Simulation summary

At the DFT-r2SCAN level, tetragonal SnAu4Mg5 (space group P4/mmm, No. 123) shows an Im ε_inter at ħω = 3 eV of 4.6 and an Im ε_inter at ħω = 5 eV of 2.7. According to DFT-r2SCAN, Zr2TcTl (space group P4/mmm) has an Im ε_inter at ħω = 0.5 eV of 54, an Im ε_inter at ħω = 0.75 eV of 39, an Im ε_inter at ħω = 1 eV of 25, an Im ε_inter at ħω = 1.25 eV of 23, an Im ε_inter at ħω = 1.5 eV of 27 and an Im ε_inter at ħω = 2 eV of 31. According to DFT-r2SCAN, cubic GaPtBa (space group P2_13, No. 198) has an Im ε_inter at ħω = 3 eV of 11 and an Im ε_inter at ħω = 5 eV of 4.4. According to DFT-r2SCAN, RhCu2 (space group P-3m1) has an Im ε_inter at ħω = 0.5 eV of 59, an Im ε_inter at ħω = 0.75 eV of 55, an Im ε_inter at ħω = 1 eV of 52, an Im ε_inter at ħω = 1.25 eV of 40, an Im ε_inter at ħω = 1.5 eV of 29 and an Im ε_inter at ħω = 2 eV of 19.